## a single Mn adatom on Ir(110)
DFT (PBEsol) results
adatom–surface-atom exchange energy: 0.388 eV